DFT results

non-crystalline InGaZnO4 formed by cooling at 3 kelvin per picosecond, O atom (bonded to 2 In and 1 Zn; 3.56 Å from the defect) at an O vacancy holding one H (charge -1; as H on metal; the missing O was bonded to 1 In, 1 Ga and 2 Zn; nearest metals Ga at 1.2 Å, Ga at 1.7 Å, Ga at 2.8 Å, Zn at 3.0 Å and In at 3.3 Å) by r²SCAN (remark: not checked against measurements; a learned potential made the glass; it may ionize in a larger cell; metals trap two of the electrons, and in HSE06 such forms are almost never as stable as charge +1; without the cell's charged background, about 0.2 eV higher per unit of positive charge; with the core hole its sign may differ) -> initial-state chemical shift of the O 1s binding energy from its mean in the defect-free film -0.44 eV, initial-state oxygen 1s core-electron binding energy minus that of the same atom without the defect -0.02 eV